Simulation summary

AlN(10-10), with one NH2 on each top Al and one H on each top N, reaction N-H* + N-AlCl2* → (N)2AlCl* + HCl (later ligand exchange; following N-H* + AlCl3 → N-AlCl2* + HCl; the grafted Al is bonded to one N and two NH2 of the surface), 0.93 nm² cell by r2SCAN+rVV10 (remark: may be largely strain; other bonds change too) → product-state bond length of the newly formed Al–N bond 1.95 Å
amorphous Al2O3 with 7.2 OH/nm², reaction OH* + aniline → NHPh* + H2O, slab cell with a surface area of 1.11 nm² by r2SCAN+rVV10 (remark: one patch of a glass that a learned potential made; the slab has a lower form) → bond distance of the new Al-N bond in the final state 1.82 Å
hydroxylated α-cristobalite SiO2(101) with 4.9 single silanols per nm², reaction O-AlCl2* + NH3 → O-AlCl(NH2)* + HCl (co-reactant's ligand exchange; following O-H* + AlCl3 → O-AlCl2* + HCl; the grafted Al is bonded to one O and one OH of the surface), lateral cell area of 1.63 nm² by r2SCAN+rVV10 → product-state bond length of the newly formed Al–N bond 1.82 Å, product-state bond length of the newly formed H–O bond 1.01 Å
bare β-Si3N4(0001), reaction AlMe2(OiPr) → AlMe(OiPr)* + Me* (dissociative adsorption), lateral cell area of 1.50 nm² by r2SCAN+rVV10 → product-state bond length of the newly formed Al–N bond 1.93 Å, product-state bond length of the newly formed C–Si bond 1.84 Å